diamond cubic Si (Fd-3m), complex formed by substitutional In and substitutional B, net spin moment: 0 μB for charge 0, 1 μB for charge -1 | HSE06 (remark: the spin is unsure) | mass-weighted displacement ΔQ between the charge states (0/-1) 1.97 amu^½ Å | largest displacement of an atom between the charge states (0/-1) 0.17 Å
β-Ga2O3 (C2/m), C in an interstitial position, net magnetization 1 μB (q = +3), 0 μB (q = +2), metastable geometry for q = +2 | DD-r²SCAN (remark: one charge is never the lowest (negative U); a lower electronic state was found; one vibration describes it poorly; such barriers missed their lab check, and real ones can be far lower) | classical capture barrier from the configuration-coordinate curves (electron capture at charge +3) 0.03 eV | Marcus capture barrier (electron capture at charge +3) 0.01 eV
alpha-cristobalite SiO2 (101) with NH2 sites at an areal density of 4.9 per nm², reaction N-H* + SiMe3(NMe2) → N-SiMe3* + HNMe2 (first ligand exchange), 1.63 nm² slab cell | rev-vdW-DF2//r²SCAN+rVV10 (remark: r2SCAN+rVV10 missed its lab check on barriers; the surface is metastable, as it has a lower form) | activation barrier (from the adsorbed state) 1.25 eV | transition-state energy (relative to the separated reactants) 0.67 eV | reverse barrier (from the adsorbed products) 1.41 eV | overall barrier (largest rise from any state to a later one, desorption included) 1.25 eV
film of HfO2 on SiO2-covered Si(110), O atom (bonded to 1 Si at 1.62 Å and 1 Hf at 2.03 Å with an angle of 124°; 2.9 Å from the defect's centre; 0.8 Å into the amorphous HfO2 from the SiO2/HfO2 interface nearest the channel's upper face) at an O vacancy (charge 0; 1.6 Å into the amorphous SiO2 from the SiO2/HfO2 interface nearest the channel's upper face) in a stack | r²SCAN ΔSCF on HSE06 geometries (remark: atoms' shifts narrowly missed their lab check; one small model of the interface) | core-level O 1s binding-energy shift (relative to the same atom without the defect) 0.10 eV
HfZrO4 (P-1), Pb incorporated on the Zr sublattice, ordered phase of the alloy | DD-RSH-CAM (remark: spin-orbit coupling matters here, and is left out) | transition level above valence band (0/-2) 3.87 eV | transition level below conduction band (0/-2) 2.65 eV
amorphous GaZnO_x (Ga/Zn = 2/1), Zn atom (bonded to 4 O; 2.27 Å from the defect) at an O vacancy (charge +2; the missing O was bonded to 2 Ga and 2 Zn; nearest metals Ga at 1.8 Å, Zn at 2.3 Å, Zn at 2.6 Å, Ga at 2.6 Å and Zn at 3.0 Å) | r2SCAN (remark: such values missed their lab check; a learned potential made the glass; includes a lasting rearrangement of the glass) | quadrupole coupling C_Q of ⁶⁷Zn 35.3 MHz | field-gradient asymmetry η 0.63
the reaction SiH2OC(CH3)(CHC(CH3)(O))* → SiHOC(CH3)(CHC(CH3)(O))* + H* on Rh(211) | optB88-vdW//rev-vdW-DF2 (remark: the same calculation in rev-vdW-DF2 missed its lab check) | activation barrier from the adsorbed reactant 0.01 eV
Ir (Fm-3m), free-standing 0.96 nm thick (100) film, 5 atomic layers | RPBE on rescaled r²SCAN geometries | density of states at the Fermi level 0.993 states/(eV atom)